Calculated properties

1. KLi2BN2 (space group I4/mmm), +1.5% biaxial strain in the (110) plane, other dimensions held: HSE06@PBE computed min. direct gap 5.165 eV
2. Ti2PtAl5 (space group P2): PBEsol density ρ 5.692 g/cc, mean nearest-neighbour (NN) spacing 2.717 Å, unit-cell parameter a 4.813 Å, cell length b 5.585 Å, c lattice constant 4.857 Å, lattice parameter β (conventional cell) 108.0 °
3. rutile SnO2, +1% biaxial strain in the (110) plane: r2SCAN unit-cell parameter a 4.775 Å, c lattice constant 3.233 Å, density ρ 6.792 g/cc, mean nearest-neighbour (NN) spacing 2.067 Å, minimum distance from Sn to its nearest neighbors 2.056 Å, distance from Sn to its farthest first-shell neighbor 2.085 Å; vs expt.: unstrained SnO2 (rutile type, P42/mnm): a = 4.72, c = 3.16 Å; unstrained SnO2 (rutile, P42/mnm): density 6.85 g/cm³
4. HfFe2 (space group Fd-3m): r2SCAN net magnetic moment μ 1.18 μ_B/atom; vs expt.: saturation moment per atom 0.973 μB (MgCu2 type)
5. NiAs-type MnSb: PBE unit-cell parameter a 4.091 Å, c lattice constant 5.597 Å, density ρ 7.234 g/cc, mean nearest-neighbour (NN) spacing 2.745 Å; vs expt.: a = 4.12, c = 5.78 Å (NiAs type, composition may deviate from nominal), density 6.71 g/cm³ (hexagonal)
6. Hf5CN4 (space group R-3m): PBEsol E_form -1.81 eV/atom
7. Hf3GeO8 (space group P4/mmm): PBEsol0 (remark: doubtful: the step to a band edge, which was taken from another method's bands, may not hold here) computed min. direct gap 1.917 eV
8. perovskite KMgF3 (space group Pm-3m): HSE06@PBE computed min. direct gap 9.855 eV
9. ZrSe2 (space group P42/nmc): SevenNet-0 (machine-learned potential) (remark: doubtful: it includes the strain energy of another functional's geometry) E_form -1.17 eV/atom
10. Cs4TiGeCl12 (space group R-3m), at 8 GPa: HSE03 computed min. direct gap 3.134 eV
11. Pb2TiSnO6 (space group Pmm2): HSE06 computed bandgap 3.10 eV
12. antifluorite Mg2Pb, -1.5% uniaxial strain along [001]: PBE mean density of states in a window of roughly ±0.2 eV centred on EF 0.101 states/eV per atom, ΔE vs. the undeformed cell 0.859 meV per atom, longitudinal stress in uniaxial tension (+) or compression (−) -0.673 GPa
13. PbSrZrSnO6 (space group P4/mmm): HSE06@PBE (remark: doubtful: the step to a band edge, which was taken from another method's bands, may not hold here) computed bandgap 3.63 eV
14. BAl2AsSb2 (space group Cm): PBEsol K0 72 GPa
15. Sr2ScReO6 (space group Fm-3m), +2.25% biaxial strain in the (001) plane: optB86b-vdW mean density of states in a window of roughly ±0.2 eV centred on EF 0.441 states/eV per atom
16. SbBiSe2Te (space group R3m): LDA atomic volume 27.8 Å³ per atom
17. ZrTiP2Cl2, 2D slab, +0.5% biaxial strain in its plane: PET-OMAD-S (machine-learned potential) ΔE vs. the undeformed cell 0.576 meV per atom, mean in-plane 2D stress (positive = tensile) 0.618 N/m
18. IrCoAl2 (space group P4/mmm): WC net magnetic moment μ 0.05 μ_B/atom
19. Nb2NiS5, sheet: PBEsol workfunction 5.69 eV
20. WTi3O8 (space group C2/m): PET-OMat-S (machine-learned potential) Hill shear modulus 83.40 GPa, Hill Young's modulus EH 221.0 GPa, polycrystalline Poisson's ratio ν (Hill average) 0.325, polycrystalline longitudinal sound velocity 7.533 km/s, transverse sound velocity vt of the polycrystalline aggregate 3.836 km/s, θD from elastic constants 573.4 K
21. Sc2GaAlN4 (space group P4/mmm): PET-OMAD-S (machine-learned potential) Hill shear modulus 158.5 GPa, Hill Young's modulus EH 383.0 GPa, C11 473.6 GPa, C12 57.95 GPa, C13 133.2 GPa, C33 373.1 GPa
22. YFe2RhGe2 (space group Cmmm): PBE maximum local spin moment 1.400 μB
23. cubic SrTiO3 (space group Pm-3m), at 10 GPa: rSCAN (remark: doubtful) reciprocal of the direction-averaged inverse hole effective mass 1.115 mₑ
24. 1T-PtTe2, -1.5% biaxial strain in the (10-10) plane: AM05 mean density of states in a window of roughly ±0.2 eV centred on EF 0.416 states/eV per atom, mean Fermi speed 5.458 10⁵ m/s